Formula & Case & Theory & Remark & Segregation energy from a substitutional site in bulk WSi2 (negative if bound) (most stable site) [eV] \\
\hline
Ru on the Si site at the (114)[1-10] symmetric tilt grain boundary in C11b WSi2 & solute concentration at the boundary of 1 atom/0.82 nm² & PBEsol & not checked against measurements & -3.38 \\
titanium on Si sites in the tetragonal WSi2(110) / N-terminated TiN(111) coincidence interface & 0.71 nm² of interface per solute atom, surface cell ratio 4:9, relative rotation 0.2°, residual TiN strain 1.2% / 0.4% & PBEsol & not checked against measurements; an idealized interface, with no sites tried inside the TiN; the solute relaxes over 1 Å off that site & -2.59 \\